Compound & Symmetry & System & Method & Remark & E$_{vac}$ − E$_{F}$ [eV] \\
\hline
ZrCoGe & P4/nmm & (100) surface, 3.8 Å film & DFT-r2SCAN & - & 4.20 \\
Pd$_{2}$Ga$_{2}$Al & - & (10-10) film, ≈11-Å-thick layer with the outermost Ga substituted by Zn, indices in the ordered crystal's lattice basis & DFT-r2SCAN & - & 4.42 \\
(110) V$_{2}$Rh$_{3}$ surface & Immm, #71 & 8.6 Å thick layer & r2SCAN+SOC & - & 4.79 \\
CrAl$_{2}$ & - & (001) film, roughly 12 Å in thickness, outermost Al sites occupied by In & DFT-r2SCAN & doubtful & 4.31 \\
(100) ScPd$_{7}$Ge$_{2}$ surface & I4/mmm, #139 & 4.0 Å thick layer & DFT-PBEsol & - & 4.45 \\
(110) RuPt$_{5}$Pd$_{4}$ surface & P4/mmm, #123 & 7.7 Å thick layer & HSE12s & - & 5.39 \\
(001) CaZnSn surface & Pnma, #62 & 7.9 Å thick layer & DFT-PBEsol & - & 2.80 \\
(010) Ti$_{2}$VSi$_{2}$Ge surface & Cmmm, #65 & 8.6 Å thick layer & DFT-HSE06 & - & 3.77 \\
(010) Ni$_{3}$Cu$_{7}$ surface & C2/m, #12 & 7.1 Å thick layer & DFT-HSE06 & - & 4.57 \\
(010) Ca$_{2}$Pt$_{2}$In surface & C2/c, #15 & 8.5 Å thick layer & DFT-HSE06 & - & 3.31 \\
CoPt5 & Cmmm & (010) surface, 11.6 Å film & HSE03 & - & 5.43 \\
CaPtAl & - & (100) film, ~7 Å thick & DFT-r2SCAN & - & 4.22 \\
Zr$_{3}$Ta$_{2}$C$_{5}$ & - & (100) film, ~14 Å thick ({211} of the parent cubic lattice), outermost Ta replaced by Al & DFT-r2SCAN & - & 5.14 \\
VIrGa & - & (10-10) film, about 12 Å thick (on the ordered crystal's own axes), with Si for the outermost Ga & DFT-PBEsol & - & 4.64 \\
(11$\bar{2}$0) Co$_{3}$Ni$_{2}$Ag surface & P$\bar{6}$m2, #187 & 3.8 Å thick layer & DFT-HSE06 & doubtful: the cells may be in different spin or electronic states, so their differences needn't come from the stated change & 4.35 \\
Pt5Al & P4/mmm & (110) surface, 7.9 Å film & mBEEF & - & 5.51 \\
Zr$_{3}$C$_{2}$N & - & (10-10) film, ~8 Å thick ({211} of the parent cubic lattice), outermost C replaced by O & DFT-r2SCAN & - & 3.54 \\
(100) HfTi$_{2}$O surface & Cmmm, #65 & 6.9 Å thick layer & DFT-HSE06 & - & 4.02 \\
(110) Ru$_{2}$RhAl$_{3}$ surface & P4/mmm, #123 & 8.4 Å thick layer & WC & - & 4.70 \\
(100) ZrPd$_{2}$Cu surface & Pmmn, #59 & 9.1 Å thick layer & DFT-HSE06 & - & 4.27 \\
(11$\bar{2}$0) ordered InTe$_{0.5}$Se$_{0.5}$ surface & R$\bar{3}$m, #166 & 6.4 Å thick layer & DFT-r2SCAN & - & 4.61 \\
Co2Ga2Ge & P-3m1 & (10-10) surface, 6.8 Å film & DFT-PBEsol & - & 4.59 \\
(101) Nb$_{4}$GaGe surface & P4/mcc, #124 & 4.0 Å thick layer & vdW-DF2 & - & 4.51 \\
(100) Pt$_{3}$Si surface & Pnma, #62 & 13.8 Å thick layer & HSEsol & - & 5.10 \\